{"compound": "Ti5Pt5Ge2Si3", "space_group": "Imm2", "system": "neutral Ti vacancy (site 1 of 3), 30-atom cell", "method": "HSE06", "calculated widest gap near the Fermi level [eV]": 0.803, "calculated gap between filled and empty levels [eV]": 0.000}
{"compound": "In3Sc2YN6", "space_group": "Pmm2", "system": "neutral Y_In (site 1 of 3), 24-atom cell", "method": "PBEsol", "calculated widest gap near the Fermi level [eV]": 1.208, "calculated gap between filled and empty levels [eV]": 1.208}
{"compound": "Al2InN3", "space_group": "Imm2", "system": "neutral Va_N (next to 2 Al), 54-atom cell", "method": "DD-r2SCANH", "calculated widest gap near the Fermi level [eV]": 1.763, "calculated gap between filled and empty levels [eV]": 1.226, "net spin moment of the cell [μB]": 1, "largest spin moment on one atom [μB]": 0.049}
{"compound": "ordered Cd0.5Zn0.5SiAs2", "space_group": "I-4", "method": "r2SCAN", "calculated widest gap near the Fermi level [eV]": 1.299, "calculated gap between filled and empty levels [eV]": 1.299}